Simulation summary

amorphous SiO2 with 4.1 OH/nm², reaction O-H* + Hf(OtBu)4 → O-Hf(OtBu)3* + tBuOH (Hf(OtBu)4 = tetrakis(tert-butoxo)hafnium) at a full inhibitor layer of (dimethylamino)trimethylsilane (bound by SiMe3(NMe2) + H* → SiC3H9* + C2H7N; 2.8 per nm²), less one molecule per cell,, 1.45 nm² supercell, gas pressure 10 Pa by transition-state theory on optB88-vdW//r²SCAN+rVV10 (remark: not checked against measurements; one patch of a glass that a learned potential made; the slab has a lower form; with estimated vibrations) => log10 of the net rate per site in s⁻¹, ignoring competing reactions (150 °C) 2.1, log10 of the net rate per site in s⁻¹, ignoring competing reactions (250 °C) 0.5, log10 of the net rate per site in s⁻¹, ignoring competing reactions (350 °C) -0.6
amorphous Si3N4 with 4.3 NH2 and 4.3 NH per nm², reaction WF6 → WF5* + F* at a full inhibitor layer of acetylacetone (enol) (bound by Hacac + NH2* → C5H7O2* + NH3; 3.4 per nm²), 1.16 nm² cell, gas at 10 Pa by transition-state theory on rev-vdW-DF2//r²SCAN+rVV10 (remark: not checked against measurements; from a constrained structure, not a true saddle; its edge-sharing tetrahedra may be unusually reactive; its electronic state is in doubt; one patch of a glass that a learned potential made; the product can fall back, so it assumes a further step that takes 1 s; the slab has a lower form; with estimated vibrations) => log10 of the net rate per site in s⁻¹, ignoring competing reactions (250 °C) -17.9, log10 of the net rate per site in s⁻¹, ignoring competing reactions (400 °C) -16.7, log10 of the net rate per site in s⁻¹, ignoring competing reactions (550 °C) -15.8
bare Ru(0001), reaction HfCp(NMe2)3 → Hf(C5H5)(NMe2)2* + NMe2* (HfCp(NMe2)3 = (cyclopentadienyl)tris(dimethylamido)hafnium) at a full inhibitor layer of acetylacetone (enol) (bound by Hacac → C5H7O2* + ½ H2; 2.5 per nm²), 1.57 nm² cell, gas at 10 Pa by transition-state theory on rev-vdW-DF2//r²SCAN+rVV10 (remark: not checked against measurements; an unconfirmed saddle; the inhibitors move aside, over an unknown barrier; with estimated vibrations) => log10 of the net rate per site in s⁻¹, ignoring competing reactions (150 °C) -29.4, log10 of the net rate per site in s⁻¹, ignoring competing reactions (250 °C) -25.1, log10 of the net rate per site in s⁻¹, ignoring competing reactions (350 °C) -22.3